Computed values

| Compound | Case | Method | Remark | Result |
|---|---|---|---|---|
| a-TiO2 with a surface OH coverage of 4.1 per nm² | reaction HfCp2Cl2 → Hf(C5H5)2Cl* + Cl* (HfCp2Cl2 = dichlorobis(cyclopentadienyl)hafnium), simulation cell cross-section 1.46 nm² | r2SCAN+rVV10 | one patch of a glass that a learned potential made | qB(reacting Ti, TS) from Bader charge analysis 2.34 e; qB(reacting O, TS) from Bader charge analysis -1.26 e; qB(reacting Hf, TS) from Bader charge analysis 2.32 e; qB(reacting Cl, TS) from Bader charge analysis -0.66 e |
| TiN (100), bare | reaction MoCl5 → MoCl4* + Cl* at a full inhibitor layer of butylphosphonic acid (bound by BuPO3H2 → PC4H10O3* + ½ H2; 5.6 per nm²), less one molecule per cell,, simulation cell cross-section 1.78 nm² | r2SCAN+rVV10 | an unconfirmed saddle | qB(reacting Ti, TS) from Bader charge analysis 1.90 e; qB(reacting Mo, TS) from Bader charge analysis 1.77 e; qB(reacting Cl, TS) from Bader charge analysis -0.75 e |